DFT results

Compound & Space group & System & Functional & Remark & Isotropic ⁶⁹Ga hyperfine coupling a [MHz] & Axial ⁶⁹Ga hyperfine coupling b (A∥ = a + 2b) [MHz] \\
\hline
InGaZnO4 & P2/m & Al on Ga's site next to interstitial F, Ga and Zn ordered in rows, charge 0, spin 1/2, about C1 symmetry, nucleus: Ga with 4 O at 1.83 to 1.87 Å, 1.83 Å from the atom with the most spin & DFT-HSE06 & the isotropic part lacks core polarization & -86.5 & -1.20 \\
GaN & - & gallium–nitrogen divacancy, charge +3, spin 3/2, about Cs symmetry, nucleus: Ga with 4 N at 1.93 to 1.94 Å, 1.93 Å from the atom with the most spin & r2SCAN on HSE06 geometries & a state with opposed spins is lower; the ground state is unsure; the isotropic part lacks core polarization; in a test radical the isotropic part was over 25% off the all-electron value & -40.1 & -0.33 \\
beta-Ga2O3 & C2/m & gallium monovacancy, charge -1, spin 1, on the Ga site with 4 O at a mean 1.84 Å, about C2h symmetry, nucleus: Ga with 6 O at 1.97 to 2.03 Å, part of the defect, 3.72 Å from the atom with the most spin & DD-PBE0 on HSE06 geometries & the isotropic part lacks core polarization & -1.72 & 0.38 \\
GaAs & - & chlorine substituting for arsenic, charge +1, spin 1/2, about C3v symmetry, nucleus: Ga with 3 As at 2.45 to 2.46 Å, with the most spin & PBEsol on HSE06 geometries & this charge is never the stable one; the isotropic part lacks core polarization & 1483 & 55.4 \\
GaP & - & phosphorus monovacancy, charge 0, spin 1/2, about Cs symmetry, nucleus: Ga with 3 P at 2.38 to 2.48 Å, 3.64 Å from the atom with the most spin & DFT-HSE06 & this charge is never the stable one; the isotropic part lacks core polarization & 783 & 24.3 \\